Calculated properties

sinoite (disilicon dinitride oxide), N-on-O antisite paired with a H interstitial defect; PBE0; binding energy for N_O^× + H_i^• -> (N_O-H_i)^• (positive means attraction) 0.77 eV; binding energy for N_O′ + H_i^• -> (N_O-H_i)^× (positive means attraction) 2.89 eV; binding energy for N_O′ + H_i′ -> (N_O-H_i)′′ (positive means attraction) -0.52 eV